Relaxed structures from a DFT study of F on O's site next to Ge on Y's site in Y2O3 (Ia-3); on the Y site with 6 O at 2.25 to 2.33 Å

They can include metastable forms, forms that only their symmetry keeps from distorting, and reference structures, such as a clean host or a free molecule. Many lattices were held, and may come from another functional. Learned potentials proposed many of the starting structures, and made any amorphous part.

A supercell with the defect (1 F, 1 Ge, 95 O and 63 Y atoms, charge -2), relaxed in r2SCAN:
160
Lattice="0 -10.6089 -10.6089 -10.6089 10.6089 0 10.6089 0 -10.6089" pbc="T T T"
O 6.795 -6.685 -20.178
O 9.5 -9.145 -19.811
O 1.354 -1.022 -19.705
Y 7.611 -5.304 -18.567
Y -2.32 0.006 -18.546
Y 0.001 2.643 -18.254
Y 5.288 -2.635 -18.247
O 9.22 -6.365 -17.416
O 3.923 -4.255 -17.409
O 1.373 1.046 -17.395
O 6.339 -6.801 -17.298
O 1.035 -3.813 -17.273
O -1.034 -1.494 -17.282
O 6.783 -3.928 -16.967
O 3.802 -1.377 -16.952
O -1.496 1.373 -16.933
Y 7.933 -7.621 -15.898
Y 0.019 -5.329 -15.888
Y 5.303 -5.326 -15.905
Y 10.602 -5.311 -15.919
Y 2.655 -2.999 -15.915
Y -2.641 -2.311 -15.907
Y 0.002 0.006 -15.912
Y 2.647 2.311 -15.912
O 3.792 -6.704 -14.857
O -1.481 -3.922 -14.869
O 9.105 -3.935 -14.893
O 1.501 -1.378 -14.869
O -3.827 1.362 -14.867
O 3.918 -9.643 -14.473
O 4.265 -3.811 -14.54
O -4.243 -1.504 -14.537
O 6.326 -1.49 -14.542
O 1.047 1.491 -14.53
O -1.05 3.795 -14.537
O 6.665 -6.353 -14.425
O 1.386 -4.256 -14.41
O -1.365 -1.045 -14.416
O 3.924 1.044 -14.41
Y 0.005 -2.653 -13.604
Y 5.233 -8.02 -13.535
Y 3.02 -5.297 -13.259
Y -2.979 0.006 -13.254
Y 2.308 0.003 -13.26
Y 7.594 0 -13.272
Y -2.315 5.298 -13.274
Y -2.313 -5.296 -13.25
Y -0.001 -7.983 -12.962
Y -5.31 -2.644 -12.928
Y 5.303 -2.644 -12.92
Y 0.007 2.656 -12.914
Ge -7.681 0.525 -12.839
O -6.687 -1.059 -12.153
O 1.418 -6.398 -12.134
O -3.936 -4.253 -12.095
O 6.676 -4.241 -12.11
O 3.929 -1.029 -12.105
O -1.339 1.034 -12.105
O 1.393 4.257 -12.101
O 4.353 -6.653 -11.988
O -1.042 -3.808 -11.988
O 1.049 -1.49 -11.991
O -4.145 1.531 -11.994
O 6.341 1.499 -11.98
O 4.265 3.811 -11.981
O -1.098 6.737 -12.018
O -1.492 -6.686 -11.652
O -3.827 -1.358 -11.664
O 6.802 -1.375 -11.652
O 1.508 1.379 -11.651
O -1.47 3.921 -11.653
O 3.815 -3.89 -11.648
F 1.029 -8.889 -11.015
Y 2.799 -7.598 -10.653
Y -5.392 0.121 -10.695
Y -5.309 -5.298 -10.609
Y 0.02 -5.332 -10.614
Y 5.334 -5.256 -10.592
Y -2.663 -2.979 -10.616
Y -8 -2.303 -10.644
Y 2.65 -2.302 -10.607
Y 0.009 0.001 -10.602
Y 5.305 0 -10.605
Y -2.625 2.324 -10.597
Y 7.967 2.303 -10.605
Y 2.649 2.999 -10.603
Y 0.015 5.334 -10.638
Y -2.634 7.601 -10.633
Y -0.088 10.468 -10.639
O 1.494 -3.925 -9.59
O -1.488 -1.378 -9.589
O 3.805 1.372 -9.569
O -6.813 1.422 -9.461
O -3.785 3.952 -9.547
O 1.513 6.677 -9.535
O -1.54 9.211 -9.523
O -6.369 -1.457 -9.251
O 1.053 -6.762 -9.215
O -4.265 -3.808 -9.235
O 4.27 -1.503 -9.238
O -1.026 1.485 -9.235
O 1.035 3.811 -9.24
O -4.219 6.823 -9.218
O -1.381 -4.268 -9.129
O 1.381 -1.056 -9.115
O 6.663 1.036 -9.109
O -3.938 1.078 -9.127
O -6.654 4.271 -9.134
O 3.927 4.259 -9.115
O -1.357 6.345 -9.12
Y -0.011 -2.654 -8.295
Y 5.297 2.644 -8.3
Y -5.283 2.661 -8.274
Y 0.01 7.95 -8.29
Y 2.3 -5.319 -7.973
Y -7.62 0.004 -7.956
Y -2.329 0.001 -7.97
Y 2.31 5.302 -7.956
Y 2.997 -0.012 -7.946
Y -2.971 5.315 -7.945
Y 0 2.643 -7.605
Y -5.299 7.95 -7.61
O -3.954 -1.037 -6.806
O 1.38 1.038 -6.847
O -1.365 4.273 -6.775
O -6.664 6.322 -6.826
O -3.923 9.549 -6.792
O 1.031 -3.866 -6.725
O -1.099 -1.492 -6.719
O -6.34 1.507 -6.653
O 4.271 1.474 -6.691
O -4.242 3.823 -6.669
O 3.828 -1.403 -6.368
O -1.547 1.393 -6.395
O 1.508 3.939 -6.371
O -9.117 3.911 -6.347
O -3.802 6.682 -6.336
Y -2.651 -2.307 -5.314
Y -5.311 0.002 -5.307
Y 0.011 0.019 -5.262
Y 2.61 2.292 -5.298
Y -2.644 2.998 -5.295
Y -5.306 5.309 -5.303
Y -7.985 7.6 -5.322
Y -5.309 10.585 -5.312
O 1.262 -1.569 -4.562
O -3.822 1.387 -4.261
O -6.796 3.923 -4.262
O 0.828 1.78 -4.161
O -1.095 3.856 -3.885
O -6.339 6.79 -3.93
O -1.428 -1.031 -3.81
O -3.942 4.27 -3.798
O -9.224 6.293 -3.815
Y 0.037 -2.605 -3.03
Y -5.308 2.656 -2.994
Y -7.607 5.309 -2.658
O -1.389 1.024 -1.514
O -9.802 8.82 -1.153
O -6.801 6.684 -1.043
